Crystal & Symmetry & Case & Theory & Remark & Result & measured \\
\hline
Ga$_2$V$_2$O$_7$ & No. 12 & (010) face, 4.3 Å slab & r2SCAN+rVV10 & - & electron work function 4.64 eV & - \\
Ag2TcI6 & R-3 & - & rVV10 & without LO-TO splitting & highest-frequency Γ mode without LO–TO splitting 165 cm-1 & - \\
bowieite (rhodium sesquisulfide) & - & (010) face, 8.9 Å slab & HSE06 & - & ionization potential (IP) 6.07 eV & - \\
MnS2 & P63mc & sheet, 2 layers & MS1 & - & maximum local spin moment 2.904 μ_B & - \\
H$_3$OBr & - & neutral missing H atom (v$_\text{H}$) in a sheet, 35 atoms per supercell & LDA & doubtful & electron affinity χ 6.82 eV & - \\
Ge$_7$SiC$_4$ & No. 156 & neutral missing C atom (v$_\text{C}$) (site 1 of 4), 36 atoms per supercell & r²SCAN & - & mean outward displacement of first-shell atoms from the defect site -0.268 angstrom; maximum change in position of a host atom 1.497 angstrom & - \\
NbW$_2$Mo$_5$ & No. 139 & neutral Mo-on-W antisite (Mo$_\text{W}$), 32 atoms per supercell & HSE06 & - & DOS within ~0.4 eV of E$_F$ 0.389 states/eV per atom & - \\
YNbO4 & P2/c & (010) surface, 10.8 Å film & BLYP & doubtful: it includes the strain energy of another functional's geometry & surface formation energy 1.06 J m⁻² & - \\
LuPd2Au2 & C2/m & - & HSE06 & - & computed band gap E$_g$ 0.00 eV & - \\
ZnTe & Pmmn & (010) surface, 6.6 Å film & BEEF-vdW & - & surface formation energy 0.15 J m⁻² & ZnTe (F-43m): surface energy = 0.56 J/m² ((110) face, fracture energy, fracture experiments) \\
Y$_8$As$_4$P$_3$S & No. 166 & Sb substituting for P (Sb$_\text{P}$), 1 of 6 replaced & HSE06 & - & DOS within ~0.4 eV of E$_F$ 0.146 states/eV per atom & - \\
BaCuGa$_3$ & No. 107 & neutral missing Cu atom (v$_\text{Cu}$), 25-atom cell, μ$_i$ = μ$_i$(pure element) & MACE-MPA-0 (machine-learned potential) & - & energy of formation 0.75 eV & - \\
YGaI & No. 164 & 2D sheet, 1-layer & optB88-vdW & - & electron affinity χ 4.06 eV & - \\
As$_2$SSe$_2$ & No. 2 & neutral S-on-As antisite (S$_\text{As}$) (next to 3 Se), 50 atoms per supercell & rVV10 & - & mean outward displacement of first-shell atoms from the defect site -0.150 angstrom; maximum change in position of a host atom 2.146 angstrom & - \\
Cs2SO3 & P-3m1 & - & SevenNet-l3i5 (machine-learned potential) & - & formation energy -1.70 eV/atom & Cs2SO3 (phase not stated): formation enthalpy = -1134.7 kJ/mol (single crystal, 298 K) \\
WRu5Si4 & P4/mmm & neutral Ru-on-W antisite, 40-atom cell & r²SCAN & - & mean outward displacement of first-shell atoms from the defect site -0.014 angstrom; maximum change in position of a host atom 0.033 angstrom & - \\
Cs5CuAs2 & R-3m & (10-10) surface, 8.8 Å film & GGA-PBEsol & - & electron work function 1.52 eV & - \\
Ba$_2$Cd$_2$Sb$_3$ & No. 12 & neutral missing Cd atom (v$_\text{Cd}$) (site 2 of 2), 28 atoms per supercell & GGA-PBEsol & doubtful: it relaxed to a cell whose proportions differ from the given one's by over 8% & DOS within ~0.4 eV of E$_F$ 0.397 states/eV per atom & - \\
CaAu$_2$Zn$_2$Ga$_2$ & No. 166 & Ag substituting for Zn (Ag$_\text{Zn}$), 1 of 8 replaced & r²SCAN & - & ΔE$_{sub}$ 0.23 eV & - \\
AgCu$_3$ & No. 129 & (100) face, 5.5 Å slab & r²SCAN & - & electron work function 4.41 eV & - \\
ZrTiPd & No. 107 & (110) face, 11.2 Å slab & GGA-PBEsol & - & surface formation energy 1.96 J m⁻² & - \\
InGa$_2$As$_3$ & No. 20 & (110) face, 5.5 Å slab & HISS & - & computed min. direct gap 1.870 eV & - \\
Ta$_3$S$_2$ & No. 139 & neutral C at an interstitial site (C$_\text{i}$), 25-atom cell, μ$_i$ = μ$_i$(pure element) & SevenNet-l3i5 (machine-learned potential) & doubtful: it includes the strain energy of another functional's geometry & energy of formation 2.48 eV & - \\
InGa$_2$TeSe$_2$ & No. 8 & 2D sheet, 1-layer & LDA & doubtful & electron affinity χ 4.23 eV & - \\